Simulation summary

Compound  Space group  Case  experiment  Method  Remark  Electron affinity [eV]
(010)-oriented GeSi₂ surface  C2/m  7.8 Å film, hydrogen-capped  -  PBE0@PBE  -  2.85
(100)-oriented β-disilver selenide surface  -  9.0 Å film  -  DFT-PBEsol  -  4.30
WMo₂S₃Se₃  Cm  nanosheet, 1 layer  -  DFT (LDA)  doubtful  4.02
Hf2ZrTi2S10  C2  sheet, 1 layer  -  PBE+D3(BJ)  -  5.52
(100)-oriented ordered HgS₀.₂Te₀.₈ surface  Imm2  4.5 Å film  -  PBE+D3  -  3.42
(11-20)-oriented Ga₂AlAs₃ surface  P3m1  10.1 Å film  -  DFT (LDA)  -  4.39
ordered Sn₀.₅Ge₀.₅Se  Pmc2₁  nanosheet, 2 layers  -  DFT-PBE  doubtful  3.37
(100)-oriented ordered Mg₀.₈Zn₀.₂S surface  C2/m  10.6 Å film  -  vdW-DF-cx  -  3.53
hexagonal gallium monotelluride  P6₃/mmc  nanosheet, 4 layers  -  vdW-DF-cx  -  4.38
InAs (indium monoarsenide)  -  film with its surfaces parallel to the (110) planes, about 9 Å thick, with N for the outermost As  -  PBE0@PBE  -  4.92
(11-20)-oriented TiSiC₂ surface  P3m1  6.4 Å film  -  DFT-PBE  -  3.63
(11-20)-oriented anti-CdCl2-type cesium monoxide surface  R-3m  6.2 Å film  Cs2O (R-3m): electron affinity = 0.6 eV  DFT-PBE  -  1.57
(010)-oriented AgCuGeSe₃ surface  Cm  8.2 Å film  -  DFT-PBE  -  4.62
(010)-oriented M'-type yttrium orthotantalate surface  -  16.3 Å film  -  DFT-PBEsol  -  3.53
(11-20)-oriented SnCdTe₂ surface  R-3m  8.9 Å film  -  DFT-PBE  -  4.24
rock-salt RbBr  Fm-3m  (110) surface, 14.9 Å film  -  DFT-r2SCAN  -  1.26